Computed values

* Zr5NbB5 in C2/m: PBEsol heat of formation -0.45 eV atom⁻¹
* hexagonal Pt6WV in No. 187, Ni_{Pt} defect (site 2 of 2), 1 in 18: r2SCAN DOS within ~0.4 eV of EF 0.773 states/eV per atom
* monoclinic Si2GeN4 (010) surface in No. 11, 4.4 Å film: HSE06 ionisation energy 6.62 eV
* rhombohedral SrGeF (11-20) surface in No. 166, 6.1 Å film: WC (remark: doubtful: it includes the strain energy of another functional's geometry) specific surface energy 0.70 J/m2
* trigonal Be2MgN2 (10-11) surface in No. 164, 13.6 Å film: WC (remark: doubtful: it includes the strain energy of another functional's geometry) specific surface energy 1.22 J/m2
* cubic Zn2IrTa in No. 216, Ni_{Zn} defect (next to 4 Ir and 4 Zn), 1 in 16: PBEsol+SOC (remark: doubtful) total spin moment ms of the cell 0.403 Bohr magnetons, max. atomic spin moment ms 0.094 Bohr magnetons, maximum magnitude of the site-projected orbital moment 0.011 Bohr magnetons
* HoFe2B2 in I4/mmm, (100) surface, 3.6 Å film: PBEsol specific surface energy 2.43 J/m2
* tetragonal YB2C2 in No. 140, Sr_{Y} defect, 1 in 8: PBEsol (remark: doubtful) ΔE_sub 1.03 eV
* orthorhombic Sn4MnMg in No. 69: r2SCAN+rVV10 DOS within ~0.4 eV of EF 0.463 states/eV per atom, max. atomic spin moment ms 3.624 Bohr magnetons
* monoclinic Sc4Te4Se (110) surface in No. 12, 3.8 Å film: SG4 DOS within ~0.2 eV of EF 0.605 states/eV per atom
* Zr3AlN2 in P63/mmc, O substituting for N, 1 in 12: HSE06 ΔE_sub -1.45 eV
* trigonal MnTiSrBaSe6 in No. 156: PBEsol heat of formation -1.26 eV atom⁻¹